Computed values

SrSb2O2S2 (C2/m) | r2SCAN+rVV10 | net moment: 0.00 μB/atom
Li2ZnGe (P63/mmc) | r²SCAN | net moment: 0.00 μB/atom
TlPo (Fm-3m) | r2SCAN+rVV10 | net moment: 0.00 μB/atom
Pt3Sn2Se6 (platinum tin selenide) (R3m) | HSE | net moment: 0.00 μB/atom
intermetallic Sc2Rh2IrZn (P-3m1) | r²SCAN | net moment: 0.00 μB/atom
Lu2OH2I2 (R3m) | r2SCAN+D3 | net moment: 0.00 μB/atom
Sr3SbI3 (Pm-3m) | r2SCAN+rVV10 | net moment: 0.00 μB/atom
CeNF (R-3m) | r2SCAN+rVV10 | net moment: 0.00 μB/atom
Na3Cu4S4 (P2/m) | r2SCAN+rVV10 | net moment: 0.00 μB/atom
Li5Pd4 (P-3m1) | r²SCAN | net moment: 0.00 μB/atom
Al(SCN)Cl2 (Pm) | r2SCAN+rVV10 | net moment: 0.00 μB/atom
Mg2GeO4 (Imma) | HSE | net moment: 0.00 μB/atom
Heusler Pd2TiSn (Fm-3m) | r²SCAN | net moment: 0.00 μB/atom
CaSn2Ge3Te6 (Pm) | rev-vdW-DF2 | net moment: 0.00 μB/atom
HfMoSb4 (hafnium molybdenum antimonide) (Cm) | r²SCAN | net moment: 0.00 μB/atom
NiTa2Se3S2 (Cmcm) | r2SCAN+rVV10 | net moment: 0.00 μB/atom
Pd2PtH2 (palladium platinum hydride) (Immm) | r²SCAN | net moment: 0.00 μB/atom
Sr2Ag3Sb (strontium silver antimonide) (P-6m2) | r²SCAN | net moment: 0.00 μB/atom
BiHgI5 (P4/n) | r2SCAN+rVV10 | net moment: 0.00 μB/atom
Cs3InP2 (Ibam) | r2SCAN+rVV10 | net moment: 0.00 μB/atom
PdGa5 (I4/mcm) | GGA-PBEsol | net moment: 0.00 μB/atom
ThPt2Be2 (I4/mmm) | r²SCAN | net moment: 0.00 μB/atom
BiTh2SbN2 (Pccm) | r²SCAN | net moment: 0.00 μB/atom
BaTeO3 (P-1) | r²SCAN | net moment: 0.00 μB/atom